1. HfCrPd$_{6}$ (P4/mmm, #123): r2SCAN-L average DOS within approximately ±0.2 eV of the Fermi level 0.873 states/eV per atom, spin polarization ratio near the Fermi energy 45.37 %, max. atomic spin moment m$_{s}$ 3.422 μ_B
2. AlAgF$_{6}$ (R$\bar{3}$, #148): PBEsol (remark: doubtful: a missing or small moment may come from starting with too little spin, or none) average DOS within approximately ±0.2 eV of the Fermi level 1.312 states/eV per atom
3. Cs$_{2}$PbF$_{2}$I$_{4}$ (I4/mmm, #139): SCAN electron effective mass 0.50 m0
4. ordered Mg$_{0.25}$Zn$_{0.75}$Se (P$\bar{4}$m2, #115): PET-OMat-S (machine-learned potential) compression modulus 53 GPa